NiAlAsSe [P3m1] was studied in r²SCAN+rVV10, where its ΔHf equals -0.52 eV atom⁻¹.

Within DFT (PBEsol), CrHf₇N₄ [Pm] is found to have an atomic volume of 14.3 Å^3/atom.

Fe₃CoB₃ [Pmc2₁] was studied in DFT (r2SCAN) (remark: the magnetic order is undecided), where its net spin moment equals 1.06 Bohr magnetons per atom.

Co₂CuAl₃(103) [P4/mmm] was studied in DFT (r2SCAN), where its vacuum work function equals 4.75 eV.